{"formula": "BaGaN", "sg": "C2/m, No. 12", "case": "(110) face", "xc": "r²SCAN", "specific surface energy [J/m2]": 0.76}
{"formula": "PbZrO₃", "sg": "I4/m, No. 87", "case": "(120) face", "xc": "r²SCAN", "specific surface energy [J/m2]": 0.38}
{"formula": "Sc2SeS2", "sg": "C2/m", "case": "(010) surface", "xc": "r²SCAN", "specific surface energy [J/m2]": 0.59}
{"formula": "CuGa₅Se₈", "sg": "C2, No. 5", "case": "(111) face", "xc": "r²SCAN", "remark": "may be polar", "specific surface energy [J/m2]": 0.48}